First-principles data

We ran optB88-vdW on triclinic AlGe₁₀Si (P1) (far pair) (remark: doubtful: it includes the strain energy of another functional's geometry) and found that its pair association energy (negative favors association) is 0.136 eV.

When a neutral molybdenum self-interstitial in tetragonal Ba₂MnMoO₆ (I4/mmm) (30-atom cell) is calculated with PBE (remark: doubtful), the largest displacement of a host atom is 2.845 angstrom.

We ran PBE on the (100) face of ε-Au₃In (9.4 Å film) (remark: doubtful: it includes the strain energy of another functional's geometry) and found that its surface energy γ is 0.43 J/m2.

When tetragonal TiNbO₄ (P4̄2₁m) is calculated with MACE-MPA-0 (machine-learned potential), the bulk modulus B0 is 195 GPa.

When Li6CdCl8 (Fm-3m) is calculated with PBEsol+D3(BJ), the CBM effective mass is 0.42 m0.

When the (112̄0) face of hexagonal AlB₂ (P6/mmm) (10.5 Å film) is calculated with PBEsol, the surface energy γ is 2.32 J/m2.

When a neutral vacant tellurium site (next to 6 Sb) in a sheet of GeSb₂Te₄ (28-atom cell) is calculated with PBEsol, the vertical distance between the top and bottom atoms is 10.88 angstrom, the mean outward relaxation of the nearest neighbours around the defect is -0.163 angstrom and the largest displacement of a host atom is 0.383 angstrom.

We ran PBE on the (111) face of cubic diamond (C) (16.5 Å film, hydrogen-capped) and found that its electron affinity χ is 0.82 eV.

We ran PBEsol on trigonal Cd₂Zn₄S₅Se (P3m1) and found that its lattice parameter a is 3.899 angstrom and its lattice parameter c is 19.48 angstrom.

When the (112̄0) face of hexagonal Mo₃CrN₄ (P6̄m2) (5.6 Å film) is calculated with PBE (remark: doubtful), the mean density of states in a window of roughly ±0.2 eV centred on EF is 0.637 states/eV per atom.

We ran PBE on the (110) face of tetragonal Ru₃Ag (P4/mmm) (3.8 Å film) and found that its mean density of states in a window of roughly ±0.2 eV centred on EF is 1.752 states/eV per atom.

When the (110) face of tetragonal PdSi (P4/nmm) (9.6 Å film) is calculated with PBE, the surface energy γ is 0.70 J/m2.

We ran PBEsol on the (010) face of orthorhombic SnPb₂SiCGe₃ (Amm2) (12.4 Å film) and found that its mean nearest-neighbour distance is 2.361 angstrom, its extent of the slab's atomic coordinates along the surface normal is 13.05 angstrom and its shortest interatomic distance d_min is 2.269 angstrom.

When monoclinic FeCoNi (P2/m) is calculated with EAM (force field), the mean atomic volume is 11.2 Å³/atom.

We ran vdW-DF on monoclinic Cd₆Te₃S₂Se (Cm) and found that its formation energy from the elements is -0.59 eV per atom.

When selenium substituting for chlorine (next to 1 Fe and 4 Li) in monoclinic Li₄CuFeCl₈ (C2/m) (12.5% Se) is calculated with PBEsol (remark: doubtful), the mean density of states in a window of roughly ±0.4 eV centred on EF is 0.325 states/eV per atom, the spin polarization around the Fermi energy is -41.85 % and the total magnetization of the cell is 3.429 Bohr magnetons.